Computed values

a-ZrO2 covered by CuRe by DFT-r2SCAN (remark: a learned potential made the glass; this method failed a lab check: effective work function on HfO₂) → Φm,eff 4.164 eV
4H-SiC/a-Ti0.9Sc0.1O1.95 interface by r2SCAN with hybrid band edges (remark: a learned potential made the glass) → hole injection barrier 2.088 eV